Calculated properties

Task: estimate the transition-state theory on r²SCAN+rVV10 (no better than guessing on published processes) result for the initial uptake of MoCl5 after the inhibitor pyridine (100 Pa; a full layer wherever it stays) on bare Mo(110) versus methylated amorphous SiO2 (a model of SiOCH), with 2.8 Si-CH3 and 1.4 OH per nm² (precursor at 10 Pa) (remark: this method missed its lab check on sticking probabilities; first steps on ideal surfaces, not a film's selectivity; one patch of a glass that a learned potential made; the limits are for a further step that takes 1 s or no time; the slab may have a lower form; this approach missed its lab check on selectivity; uptake on Mo(110) may be too high).
Answer: lower bound on the orders of magnitude by which uptake is faster on Mo(110) than on SiOCH at 550 °C -0.8 and upper limit of the log10 uptake-rate ratio Mo(110)/SiOCH at 550 °C 3.9